Calculated properties

With r²SCAN, we obtain for FeRhAu [Cmcm] a Drude plasma frequency of 4.93 eV, a Fermi velocity vF (rms) of 5.44 ×10⁵ m/s, a ρ·λ of 13.8 ×10⁻¹⁶ Ω m², a minimum unscreened plasma frequency of 4.64 eV, a largest principal plasma frequency of 5.24 eV and a ρ × λ (best axis) of 12.6 ×10⁻¹⁶ Ω m².
Calculations on TaMnB [Pmma] with r²SCAN yield a Ta 5d PDOS at EF (states/eV/Ta atom) of 0.14, a Mn 3d PDOS at EF (states/eV/Mn atom) of 0.68 and a B 2p PDOS at EF (states/eV/B atom) of 0.055.
With r²SCAN, we obtain for Ni2TiGa [P63/mmc] an average Bader charge of Ni of -0.79 e, an average Bader charge of Ti of 1.48 e and an average Bader charge of Ga of 0.09 e.
With r²SCAN, we obtain for Pd6Ga2B [Fm-3m] a Pd 4d PDOS at EF (states/eV/Pd atom) of 0.31, a Ga 4s PDOS at EF (states/eV/Ga atom) of 0.029, a Ga 4p PDOS at EF (states/eV/Ga atom) of 0.53 and a B 2p PDOS at EF (states/eV/B atom) of 0.24.
With r²SCAN, we obtain for BiPO4 [I41/amd] an energy separation between the two highest valence bands of 0.00 eV.
With r²SCAN, we obtain for NiPtCuGa [Pmmm] an average Bader charge of Ni of 0.03 e, an average Bader charge of Pt of -0.88 e, an average Bader charge of Cu of 0.18 e and an average Bader charge of Ga of 0.67 e.
Calculations on Hg2SiS4 [I-42m] with r2SCAN+rVV10 yield an elastic stiffness constant C11 of 48.6 GPa, an elastic stiffness constant C12 of 28.2 GPa, an elastic stiffness constant C13 of 36.6 GPa, an elastic stiffness constant C33 of 54.3 GPa, an elastic stiffness constant C44 of 22.1 GPa and an elastic stiffness constant C66 of 14.6 GPa.
Calculations on Na2Ni(SeO4)2·2H2O [P-1] with r2SCAN+U yield an average electron effective mass of 0.58 mₑ.